Computed values

compound & space group & case & method & remark & result \\
\hline
LiTaO3 (lithium tantalate) & - & F_i diffusion, rhombohedral, -1 charge state & CCSD(T) embedded in RPA+ & this method missed its lab check & E_mig for diffusion in three dimensions 0.57 eV \\
Ru2Si3 (ruthenium sesquisilicide) & Pbcn, no. 60 & (100) slab, terminated by a half-occupied layer of Si over Si and Ru, from the bulk band edges & HSE06 & - & valence band maximum below the vacuum level 5.0 eV \\
(100)-oriented alpha-cesium pentaborate surface & - & terminated by O over O and BO, from the bulk band edges & HSE06 & - & electron affinity 1.2 eV \\
LaNb3O9 & P21/m & (10-1) surface, ending in La over 2 O & r2SCAN & - & E_surf 1.0 J m-2 \\
α-quartz SiO2 & P3221 & Zr on Si's site next to interstitial F & PBE0 & Zr_Si–F_i(+1) can rearrange into a lower defect; Zr_Si–F_i can rearrange into a lower defect; the host may rearrange around Zr_Si–F_i(+1) & ε(+1/0) − E_v 1.28 eV \\
SrCuTe0.733S0.267F & P4/nmm, no. 129 & randomly mixed alloy & HSE06 & - & calculated E_g (with SOC) 2.42 eV; calculated band gap bowing parameter 0.48 eV \\
Al2 Mo1 O6 & P4_2/mnm, no. 136 & nitrogen on the oxygen site, 8j, frac. coords. 0.3 0.3 0.33 & r²SCAN with HSE06 band edges & - & ZPL of the conduction-band-to-defect transition (initial charge state 0) 1.18 eV; relaxation energy E_rel (electron capture, initial charge 0) 1.23 eV; average vibrational quantum for electron capture by a centre of charge 0 70 meV; lower bound to the Huang-Rhys S factor for electron capture at a centre in charge state 0 17.7; configuration-coordinate crossing-point barrier for electron capture by the 0 charge state 0.00 eV \\
Zn0.75Mn0.25Se & F-43m, no. 216 & randomly mixed alloy & r2SCAN & - & mean magnitude of m_s(Mn) inside atomic spheres 4.26 μB \\
(111)-oriented C1 N7 Ta8 surface & Fm-3m, no. 225 & terminated by 3 N (out of 4 N) over 4 Ta and, on the other side, terminated by N (out of 4 N) over 4 Ta & r2SCAN & - & average of the principal surface stresses (mean of both faces, tension positive) 2.1 N/m \\
B1 Ca1 N3 Sr2 & P4/mmm, no. 123 & strontium monovacancy & HSE06 & further charges may be stable & ε(-1/-2) − E_v 0.17 eV; E_c − ε(-1/-2) 1.53 eV \\
half-Heusler TaCoSn & - & nitrogen on the tin site, growth conditions most conducive to defect formation & r²SCAN with HSE06 band edges & - & E_form (E_F at midgap) 6.14 eV \\
cinnabar (mercury sulfide) & - & mercury monovacancy, growth conditions most conducive to defect formation & r²SCAN+rVV10 with HSE06 band edges & - & E_form (E_F at midgap) 1.39 eV \\
(110)-oriented Al4 Nb2 Y1 surface & I4/mmm, no. 139 & terminated by Al over 2 Nb and, on the other side, terminated by YAl2 over Al & r2SCAN & - & mean surface energy γ 1.82 J m-2; average of the principal surface stresses (mean of both faces, tension positive) 2.3 N/m \\
S3 Se1 W2 & Pm, no. 6 & selenium monovacancy & r²SCAN+rVV10 with HSE06 band edges & - & unpaired electron number in the q = 0 state 0.00; unpaired electron number in the q = -1 state 1 \\
(100)-oriented cotunnite-type calcium hydride surface & - & terminated by H over H and Ca, from the bulk band edges & HSE06 & - & electron affinity 1.8 eV \\
Ag1 Al1 Ge2 O6 & C2/c, no. 15 & strontium on the silver site & r²SCAN with HSE06 band edges & - & ε(+1/-1) − E_v 2.95 eV; E_c − ε(+1/-1) 0.29 eV \\